DFT results

At the r2SCAN level, Cu2 La1 Pd4 in No. 139 shows an electric field gradient Vzz at La of -5.59 ×10²¹ V/m², a (Vxx − Vyy)/Vzz at the La site of 0.00, a La NQCC (absolute value) of 27.9 MHz, a max. NQR freq. (La) of 5.97 MHz, an electric field gradient Vzz at Pd of 10.6 ×10²¹ V/m² and a (Vxx − Vyy)/Vzz at the Pd site of 0.24. According to r2SCAN+U+rVV10, Cl6 Ni1 Rb1 Rh1 in No. 149 has an electric field gradient Vzz at Rb of -4.84 ×10²¹ V/m², a (Vxx − Vyy)/Vzz at the Rb site of 0.00, a Rb NQCC (absolute value) of 15.6 MHz, a max. NQR freq. (Rb) of 7.81 MHz, an electric field gradient Vzz at Ni of 0.55 ×10²¹ V/m² and a (Vxx − Vyy)/Vzz at the Ni site of 0.00.